Calculated properties

At the PBEsol (partly with r2SCAN force constants) + T-matrix level, the point defect Hᵢ in zinc-blende aluminum phosphide (F4̄3m, No. 216) (net charge +1 e) (remark: not checked against measurements; the defect's scattering is probably a little low; a weak resonance can come from the cell's size; rough, as an atom is too loosely held to be harmonic; rough, as it relaxed to another structure than r2SCAN's; that move may be an artifact of one k-point) shows a resonance frequency for phonon scattering of 1.9 THz. According to PBEsol (partly with r2SCAN force constants) + T-matrix, a substitutional vanadium dopant in cubic diamond (carbon) (q = +1, with off-site relaxation of the vanadium atom) (remark: not checked against measurements; from a small supercell, whose images affect the defect strongly) has a resonance frequency for phonon scattering of 9.2 THz. According to HSE06 (partly with r2SCAN force constants) + T-matrix, the point defect Se(C) in 4H-silicon carbide (polytype 4H, h site of the C sublattice, defect charge +2) (remark: not checked against measurements; the defect's scattering is probably a little low; a weak resonance can come from the cell's size) has a resonance frequency for phonon scattering of 5.3 THz. According to PBEsol (partly with r2SCAN force constants) + T-matrix, interstitial Mg in wurtzite GaN (P63mc) (charge +2) (remark: not checked against measurements; the defect's scattering is probably a little low; a weak resonance can come from the cell's size) has a resonance frequency for phonon scattering of 7.5 THz. At the PBEsol (partly with r2SCAN force constants) + T-matrix level, the point defect Pᵢ in aluminum nitride (AlN) (net charge -1 e) (remark: not checked against measurements; the defect's scattering is probably a little low; a weak resonance can come from the cell's size) shows a resonance frequency for phonon scattering of 2.6 THz. According to PBEsol (partly with r2SCAN force constants) + T-matrix, the point defect F(N) in zinc-blende boron nitride (net charge +2 e) (remark: not checked against measurements; the defect's scattering is probably a little low; a weak resonance can come from the cell's size) has a resonance frequency for phonon scattering of 6.9 THz. According to HSE06 (partly with r2SCAN force constants) + T-matrix, the point defect Zr(In) in indium gallium zinc oxide (ZnInGaO₄) (R3m, No. 160) (ordered structure, +1 charge state) (remark: not checked against measurements; the defect's scattering is probably a little low; a weak resonance can come from the cell's size; the change in the bonds probably reaches beyond the atoms calculated; the real, disordered material conducts heat much less well) has a resonance frequency for phonon scattering of 1.7 THz. According to r2SCAN + T-matrix, the point defect Cr(Si) in β-silicon nitride (P6₃/m, No. 176) (charge state 0, 2 unpaired spins) (remark: not checked against measurements; leaves out scattering by the defect's spin or reorientation; this method makes the pure crystal's conductivity far too high) has a resonance frequency for phonon scattering of 5.4 THz. At the r2SCAN + T-matrix level, the point defect Fᵢ in indium phosphide (InP) (net charge -1 e) (remark: not checked against measurements; the defect's scattering is probably a little low; a weak resonance can come from the cell's size) shows a resonance frequency for phonon scattering of 3.1 THz. At the HSE06 (partly with r2SCAN force constants) + T-matrix level, Ta on Si's site in diamond cubic Si (Fd-3m) (charge -1, 2 unpaired electrons) (remark: not checked against measurements; leaves out scattering by the defect's spin or reorientation; from a small supercell, whose images affect the defect strongly) shows a resonance frequency for phonon scattering of 2.0 THz. At the r2SCAN + T-matrix level, Ge on Be's site in wurtzite BeO (P63mc) (charge +2) (remark: not checked against measurements; the defect's scattering is probably a little low; a weak resonance can come from the cell's size) shows a resonance frequency for phonon scattering of 5.2 THz. At the PBEsol (partly with r2SCAN force constants) + T-matrix level, the point defect Hf(Ge) in zinc-blende Ge₀.₅Si₀.₅ (ordered approximant, charge state 0, Hf in its relaxed off-site position) (remark: not checked against measurements; from a small supercell, whose images affect the defect strongly; the real, disordered material conducts heat much less well) shows a resonance frequency for phonon scattering of 1.7 THz. According to PBEsol (partly with r2SCAN force constants) + T-matrix, a vacancy on Ga's site in zinc-blende GaAs (F-43m) (charge -3) (remark: not checked against measurements; the defect's scattering is probably a little low; a weak resonance can come from the cell's size; the change in the bonds probably reaches beyond the atoms calculated; from a small supercell, whose images affect the defect strongly; a lower structure may have been missed; this charge state may not be the stable one) has a resonance frequency for phonon scattering of 3.3 THz. According to HSE06 (partly with r2SCAN force constants) + T-matrix, W on Sn's site in rutile SnO2 (P42/mnm) (charge +2) (remark: not checked against measurements; the defect's scattering is probably a little low; a weak resonance can come from the cell's size; the change in the bonds probably reaches beyond the atoms calculated) has a resonance frequency for phonon scattering of 2.1 THz. According to HSE06 (partly with r2SCAN force constants) + T-matrix, the point defect Si(Sb) in aluminum antimonide (AlSb) (net charge -1 e) (remark: not checked against measurements; the defect's scattering is probably a little low; a weak resonance can come from the cell's size) has a resonance frequency for phonon scattering of 3.2 THz. According to r2SCAN + T-matrix, the point defect Nᵢ in cubic boron arsenide (F4̄3m, No. 216) (net charge -1 e) (remark: not checked against measurements; rough, as an atom is too loosely held to be harmonic) has a resonance frequency for phonon scattering of 1.8 THz. According to r2SCAN + T-matrix, P on Ge's site in diamond-cubic Ge (Fd-3m) (charge +1) (remark: not checked against measurements) has a resonance frequency for phonon scattering of 3.7 THz. According to PBEsol (partly with r2SCAN force constants) + T-matrix, the point defect La(Al) in aluminum arsenide (AlAs) (neutral charge state) (remark: not checked against measurements; from a small supercell, whose images affect the defect strongly) has a resonance frequency for phonon scattering of 0.87 THz.